First-principles data

PbSiCSn (P3m1)
functional: DFT-LDA
remark: doubtful: the average over energy may be far from the value at the Fermi level itself, and can even change the other way
electronic DOS in a window of about ±0.2 eV centered on the Fermi energy: 0.299 states/eV per atom

B20 manganese monosilicide
functional: DFT-LDA
electronic DOS in a window of about ±0.2 eV centered on the Fermi energy: 0.660 states/eV per atom
spin polarization ratio near the Fermi energy: -40.95 %
largest single-site spin moment (m_max): 1.050 Bohr magnetons
lab value: ordered moment = 0.4 μB (cubic B20, for Mn, helimagnetic ordered state)